Calculated properties

crystal; symmetry; system; functional; remark; result
amorphous Ga-Zn-O with Ga:Zn = 2:1; -; O atom (neighbours Ga at 1.81 Å (which has 4 O), Ga at 1.83 Å (4 O), Zn at 2.04 Å (5 O)), quenched structure 7, no defects, broadening of 1 eV, energy axis shifted so the ZnO peak matches experiment; r2SCAN with half a core hole; "such values missed their lab check; a learned potential made the glass"; "onset of the O K-edge absorption (where the cross-section reaches 0.25 Mb) 532.57 eV; centroid of the O K-edge absorption (over 528 to 548 eV) 539.03 eV; peak energy of the O K-edge absorption (1st of 2 peaks) 536.7 eV; peak energy of the O K-edge absorption (2nd of 2 peaks) 544.1 eV"
gaseous TaO2; -; name: tantalum dioxide; G0W0@ωB97X-D3(BJ)//ωB97X-D3(BJ); not checked against measurements; "binding energy of occupied level 7 (counted from the highest, with levels of like energy grouped) 13.2 eV; binding energy of occupied level 8 (counted from the highest, with levels of like energy grouped) 27.3 eV"
amorphous In-Ga oxide (In:Ga = 3:1); -; "O atom (bonded to 3 In and 1 Ga; 3.00 Å from the defect) at interstitial H (charge -1; as a hydroxyl; nearest metals In at 2.6 Å, In at 2.6 Å, In at 2.7 Å, In at 2.7 Å and In at 3.1 Å)"; LAK on r2SCAN geometries; "such values missed their lab check; a learned potential made the glass; metals trap two of the electrons, and in HSE06 such forms are almost never as stable as charge +1; includes a lasting rearrangement of the glass"; quadrupole coupling C_Q of ¹⁷O -2.57 MHz
Ru; Fm-3m; in uniaxial strain normal to (111), lateral lattice held; DFT (PBEsol); past the first instability in r2SCAN; "true tensile stress (at 6% tensile strain) 32.6 GPa; true tensile stress (at 9% tensile strain) 43.1 GPa; true tensile stress (at 12% tensile strain) 50.2 GPa; true tensile stress (at 15% tensile strain) 54.5 GPa; true tensile stress (at 18% tensile strain) 56.5 GPa; true tensile stress (at 21% tensile strain) 56.7 GPa"
gaseous Mo(vtms)(CO)5; -; name: pentacarbonyl(vinyltrimethylsilane)molybdenum; G0W0@ωB97X-D3(BJ)//ωB97X-D3(BJ); not checked against measurements; "binding energy of occupied level 13 (counted from the highest, with levels of like energy grouped) 15.3 eV; binding energy of occupied level 14 (counted from the highest, with levels of like energy grouped) 15.3 eV; binding energy of occupied level 15 (counted from the highest, with levels of like energy grouped) 15.7 eV; binding energy of occupied level 16 (counted from the highest, with levels of like energy grouped) 15.9 eV; binding energy of occupied level 17 (counted from the highest, with levels of like energy grouped) 16.0 eV; binding energy of occupied level 18 (counted from the highest, with levels of like energy grouped) 16.5 eV"
monoclinic zirconium dioxide; -; Cl_O-Si_Zr pair, charge 0, spin 1/2, on the O site with 3 Zr at a mean 2.09 Å, about C1 symmetry, nucleus: Zr with 7 O at 2.05 to 2.31 Å, 3.3 Å from the atom with the most spin; r2SCAN on HSE06 geometries; "hardly checked against measurements for such a metal; this charge is never the stable one; the orbital term is left out, and may be large; the isotropic part lacks core polarization; in a test radical the isotropic part was over 25% off the all-electron value"; axial ⁹¹Zr hyperfine coupling b (A∥ = a + 2b) -1.11 MHz
one fluorine atom introduced into the amorphous W4N structure; -; one supercell, highest-energy transition state of the easiest percolating path, with W atoms at 2.05, 2.07 and 2.50 Å, ZPE not included; RPBE on rescaled r2SCAN geometries; "not checked against measurements; a most stable site has a host atom moved to another place, and a lower one may have been missed; an unconverged hop may be higher; for H in metallic glasses such barriers are mostly above the measured ones; a learned potential made the glass"; activation energy of diffusion 2.52 eV
amorphous 3:1:1 indium-gallium-zinc oxide; -; "O atom (bonded to 2 In and 1 Zn; 3.80 Å from the defect) at an O vacancy (charge 0; the missing O was bonded to 3 In and 1 Zn; nearest metals In at 1.8 Å, In at 2.1 Å, Zn at 2.4 Å, In at 2.4 Å and Ga at 2.9 Å)"; DFT (r2SCAN); "such values missed their lab check; a learned potential made the glass"; "quadrupole coupling C_Q of ¹⁷O 5.26 MHz; field-gradient asymmetry η 0.55"
Mo; Im-3m; cleavage through a sheet of Te on Mo sites in the (100) plane, 2.52 Te per nm² or 1 per 4 primitive cells of the plane, neutral cell, cut between atomic planes 1.58 Å apart, with Te on the relaxed surface after cleaving; DFT (r2SCAN); r2SCAN probably overstates the clean faces' magnetism; "Bader charge of Te -0.59 e; shortest Te-Mo distance 2.934 Å; height of Te above the outermost host atom 0.53 Å"
sapphire (aluminum oxide); -; C_O-Si_Al pair, charge +1, spin 1, about C1 symmetry, nucleus: Al with 5 O at 1.84 to 1.98 Å and 1 C at 2.00 Å, 2.0 Å from the atom with the most spin; hybrid DFT (HSE06); the isotropic part lacks core polarization; "isotropic ²⁷Al hyperfine coupling a 21.1 MHz; axial ²⁷Al hyperfine coupling b (A∥ = a + 2b) 5.12 MHz"
Ga_Al defect near the Al2O3/In0.5Ga0.5As(001) interface with cation termination; -; 1.6 Å into the amorphous Al2O3 from interface 2, the lower cation-terminated (001) face of In0.5Ga0.5As against Al2O3, at a site bonded to 4 O, Fermi level at the VBM of In0.5Ga0.5As, against α-Ga and fcc Al; DFT (r2SCAN); "one site in one model; includes a wider rearrangement of the stack; not checked against measurements"; formation energy (charge 0) 2.43 eV
(110)-oriented CoF2 surface; -; reaction Co* + 2 F* + 2 Sn(acac)2(g) → Co vacancy + Co(acac)2(g) + 2 SnF(acac)(g) at a top Co atom (originally bonded to 5 F), 1.25 nm^2 surface supercell; rev-vdW-DF2//r2SCAN+rVV10; "r2SCAN+rVV10 missed its lab check on which materials etch; another spin state is close in energy; its electronic state is in doubt"; overall reaction energy per atom removed 1.42 eV
4H-silicon carbide; P6_3mc, no. 186; Be_Si-Cl_C pair, on the hexagonal site of C and the quasi-cubic site of Si, magnetic moment 0 μB at charge +1 and 1 μB at charge 0, metastable configuration at charge +1; DFT (r2SCAN); "depends on the cell's size; such values missed their lab check"; "relaxation energy (charge +1, from the geometry of charge 0) 0.70 eV; Huang Rhys factor (charge +1, from the geometry of charge 0) 13; effective phonon energy (charge +1, along the +1/0 configuration coordinate) 52 meV; relaxation energy (charge 0, from the geometry of charge +1) 0.44 eV; Huang Rhys factor (charge 0, from the geometry of charge +1) 8.4; effective phonon energy (charge 0, along the +1/0 configuration coordinate) 46 meV"
wurtzite AlN; P63mc; interstitial O, net spin 1 μB at charge -1 and 0 μB at charge -2, in a metastable form at charge -1; DD-r2SCAN; "one charge is never the lowest (negative U); such values missed their lab check"; "vertical emission energy if radiative (electron capture at charge -1) 2.01 eV; vertical photoionization energy (electron release from charge -2) 4.81 eV; vertical emission energy if radiative (hole capture at charge -2) 1.84 eV; vertical photoionization energy (hole release from charge -1) 4.64 eV"
Ta4PdCo2Se12; C2/m, no. 12; after r2SCAN structural relaxation, unit cell with b < a < c; PBEsol + Boltzmann transport with a constant mean free path; "not checked against measurements; without dispersion, so weakly bound layers or chains may lie too far apart; its Fermi surface is small, so slight doping could change this greatly"; "transverse orbital magnetoresistance Δρ/ρ (averaged over three axes, with field times mean free path at 100 T nm) 5.3 %; transverse orbital magnetoresistance Δρ/ρ (averaged over three axes, with field times mean free path at 1000 T nm) 160 %; longitudinal orbital magnetoresistance Δρ/ρ (averaged over three axes, with field times mean free path at 100 T nm) 2.8 %; longitudinal orbital magnetoresistance Δρ/ρ (averaged over three axes, with field times mean free path at 1000 T nm) 51 %"
tetragonal magnesium fluoride; -; Ar_i; DFT (r2SCAN); "the guest may have taken a host atom's site; this charge state isn't settled"; Bader charge of the Ar atom (defect charge +1) -0.01 e
Ga2Te3 bilayer (α-In2Se3 type) with the upper layer fourfold side up on the lower layer fourfold side down, sliding from AbBcA BaCcB to AbBcA CbAaC; -; stacking order: bottom → top, anions: uppercase; optB86b-vdW; "not checked against measurements; rough, as the gap is nearly or fully closed; a layer's own planes slip at some shifts, so it may keep its form only by symmetry; sensitive to the choice of valence shells"; interlayer binding energy 22.56 meV/Å²
thermal ALD process for CoSi with Co(CO)3(NO) as the first precursor and Si3H8 as the second reactant on Co- and Si-co-terminated CoSi(100); -; doses: 10 Pa for 2 s then 100 Pa for 10 s, with 5 s purges; a mean-field microkinetic model on rev-vdW-DF2 (worse than guessing on published processes); "this model missed its lab check; growth from the precursor alone may be false; the model has no sink for the precursor's carbon, so any that stays limits growth; saturation is unsure, as dense layers rebuild the surface; unlimited, CVD-like growth from an endless supply of gas, off the film's composition, with solid SiO2 favoured"; net Co growth per cycle (300 °C) 3.8 atoms/nm²
Ta(CH3)2(NH)Cl adsorbed on the N-terminated (10-11) surface of ε-TaN; -; -; rev-vdW-DF2; some starts fell apart, so it may be short-lived; "shortest bond from adsorbate Ta to surface N 2.25 Å; shortest bond from adsorbate Ta to surface Ta 2.91 Å; shortest bond from adsorbate C to surface Ta 2.37 Å; shortest bond from adsorbate H to surface Ta 2.12 Å; shortest bond from adsorbate N to surface Ta 2.10 Å; longest Ta-C bond length within the adsorbate 2.29 Å"
InGaZnO4 in the amorphous state; -; "O atom (bonded to 2 In and 1 Ga; 2.56 Å from the defect) at interstitial H (charge +1; as a hydroxyl; nearest metals Ga at 2.6 Å, In at 2.7 Å, In at 2.7 Å, Ga at 3.0 Å and Zn at 3.4 Å)"; LAK on r2SCAN geometries; "such values missed their lab check; a learned potential made the glass; includes a lasting rearrangement of the glass"; quadrupole coupling C_Q of ¹⁷O 3.91 MHz
I-substituted 2H-MoS2 (P63/mmc, 1% of S replaced, N_I = 3.7×10²⁰ cm⁻³); -; layered bulk crystal, periodic neutral dopants, pristine r2SCAN+rVV10 cell, no SOC; r2SCAN on r2SCAN+rVV10 geometries; "not checked against measurements; its carriers are neither clearly free nor bound"; energy of the conduction valley at K relative to the band edge (undoped host) 0.064 eV
Si dangling bond back-bonded to three Si atoms near the SiO2/Si(001) interface (model 3); -; 0.8 Å into the Si from interface 2, total charge 0, reaction: Si• + NH3 → Si-NH2 + H; LC-ωPBE; "one path at one site in one model; the bonds that change differ from those named; the released atom ends up bonded, not free; not checked against measurements"; energy of the transition state relative to the neutral dangling bond alone and NH3 in the gas 1.65 eV
amorphous Ga-Zn-O with Ga:Zn = 5:1; -; O atom (bonded to 3 Ga and 1 Zn at 1.89 to 2.41 Å), quenched structure 3, no defects; DFT (r2SCAN); "such values missed their lab check; a learned potential made the glass"; "quadrupole coupling C_Q of ¹⁷O 3.20 MHz; field-gradient asymmetry η 0.50"
alpha-quartz germania; P3_121, no. 152; F_O, spin state with total moment 1 μB for defect charge 0 and 0 μB for defect charge -1, metastable form of the defect at charge 0; DFT (r2SCAN); "one charge is never the lowest (negative U); it has rearranged away from the named sites; from an extrapolated curve; such values missed their lab check"; relaxation energy (charge -1, from the geometry of charge 0) 2.02 eV
dissociation of adsorbed AlH2Cl into AlH2* and Cl* on Al-terminated ZrAl3(110) (D0₂₃ structure); -; -; optB88-vdW//rev-vdW-DF2; the same calculation in rev-vdW-DF2 missed its lab check; "activation barrier from the adsorbed reactant 0.32 eV; energy of the transition state relative to the gas-phase reactant -1.77 eV"
cubic zinc(II) selenide; -; Cl_Se, charge +1, atom: Zn with 3 Se at 2.41 Å and 1 Cl at 2.63 Å, 2.6 Å from the defect; HSE06 ΔSCF on r2SCAN geometries; such values missed their lab check, which had only other elements; core-level Zn 2p binding-energy shift (relative to the perfect crystal) 0.74 eV
AlGaSb2; P-4m2, no. 115; Mn_i, ordered alloy; r2SCAN+rVV10; -; "distance from the Mn atom to its nearest neighbour, Ga (charge +2) 2.77 Å; distance from the Mn atom to its nearest neighbour, Ga (charge +1) 2.59 Å; distance from the Mn atom to its nearest neighbour, Ga (charge 0) 2.55 Å"
Cl_S(outer) in free-standing 1L TiS3; -; -; dielectric-dependent range-separated hybrid r2SCAN; -; "highest stable charge 1 e; lowest stable charge -1 e"
HZO (HfZrO4); Pc, no. 7; F_O-F_O pair, polar orthorhombic phase, Hf and Zr in alternate (001) planes, charge +1, spin 1/2, on the O site with 1 Hf and 2 Zr at a mean 2.11 Å and the O site with 2 Hf and 1 Zr at a mean 2.11 Å, about C1 symmetry, nucleus: Hf with 7 O at 2.06 to 2.32 Å, 3.27 Å from the atom with the most spin; hybrid DFT (HSE06); "hardly checked against measurements for such a metal; this charge is never the stable one; the isotropic part lacks core polarization"; "principal ¹⁷⁷Hf hyperfine value (smallest in size) -7.77 MHz; principal ¹⁷⁷Hf hyperfine value (middle in size) -11.4 MHz; principal ¹⁷⁷Hf hyperfine value (largest in size) -13.5 MHz"
isolated Ag adatom on the bare MgO(100) surface; -; -; r2SCAN+rVV10; this method missed its lab check on metal adatoms; adsorption energy from the free atom (negative if bound) -0.753 eV
Cu (fcc) sigma-9 (221)[1-10] symmetric tilt boundary containing Hf; -; areal solute density 1/0.77 nm⁻²; RPBE; only its sign in r2SCAN was checked against measurements; Rice-Wang change in the work of separation per solute atom (negative if embrittling) (solute left where the cleavage finds it) 0.72 eV
hydroxyl-covered hexagonal La2O3(0001) bearing 10.0 OH groups per square nanometer; -; "surface O atom (bonded to 3 La, and to Zr of the adsorbate; 0.4 Å below the adsorbate-free surface's top heavy atom) beside the adsorbed product of the step O-Zr(C5H5)(NMe2)2* + H2O → O-Zr(C5H5)(NMe2)(OH)* + HNMe2 (earlier: ZrCp(NMe2)3 binds at O-H and loses NMe2 as HNMe2), coverage 0.83 × 10¹⁴ cm⁻²"; HSE06 ΔSCF on r2SCAN+rVV10 geometries; "its lab check passed, but had no case like this; one of several forms of this termination; the surface is metastable, as it has a lower form; the substrate's O line converged slowly; the product may have lower forms; a little less sure, as it converged slowly"; core-level O 1s binding-energy shift (relative to the substrate's own line) 0.21 eV